GaAl7As8 (space group Amm2), Cd substituting for Al (site 4 of 4), 1 in 21 / AM05 / computed widest band gap in the vicinity of the Fermi level 1.380 eV / computed E_gap (HOMO-LUMO) 0.000 eV
Al3P2As (space group P-4m2), Pb substituting for Al (site 4 of 4), 1 in 24 / PET-OMat-S (machine-learned potential) / ΔE_sub 1.9 eV
strontium indium bismuth arsenide (Sr2In2Bi2As) (space group C2/m), neutral As vacancy (V_As), relative to the pure elements, supercell of 28 atoms / HSE06 (remark: doubtful: it includes the strain energy of another functional's geometry) / energy of formation 1.9 eV
tetragonal BiOBr (space group P4/nmm), neutral Br vacancy (V_Br), relative to the pure elements, supercell of 24 atoms / rev-vdW-DF2 / energy of formation 3.2 eV
Al2PSb (space group I-42d), substitutional Ge on the Sb site (Ge_Sb), 1 out of 10 / HSE06 (remark: doubtful: it includes the strain energy of another functional's geometry) / ΔE_sub 1.6 eV
YbZn11 (space group I41/amd), neutral Yb-on-Zn antisite (site 2 of 3), 24-atom cell / HSE06 / density of states N(E) averaged over approximately EF ± 0.4 eV 0.229 states/eV per atom
wolframite-type NiMoO4, substitutional Rh on the Mo site (Rh_Mo), 1 out of 8 / optPBE-vdW (remark: not the ground state) / net magnetic moment of the simulation cell (spin only) 15 μ_B / maximum local spin moment 1.481 μ_B
lead tin selenide (PbSnSe2) (space group P4/nmm), (100) surface plane, slab thickness = 4.4 Å / r2SCAN / ionization energy 4.9 eV